Q: What does PBE0-D3(BJ)//ωB97X-D3(BJ) give for the gas-phase dissociative ionization e⁻ + Ru(OMe)3 → Ru(OMe)2⁺ + OCH3 + 2 e⁻ (remark: not checked against measurements; a ground state's spin is unsure)?
A: The reaction threshold energy from thermochemistry at 0 K is 10.42 eV.